Simulation summary

Task: estimate the r2SCAN+rVV10 result for a surface Si atom (bonded to 3 Si, and to Ru of the adsorbate; 1.4 Å below the adsorbate-free surface's top heavy atom) beside reacted RuO4 (split into O2Ru (on Si) and 2 × O (on Si)) on Si(100)-(2×1), with one H on each dimer atom (coverage 0.85 per nm²) (remark: other products may be lower).
Answer: minimum Si–Si bond length 2.28 Å, d_max(Si–Si) 2.37 Å and substrate–adsorbate bond distance d(Si–Ru) 2.30 Å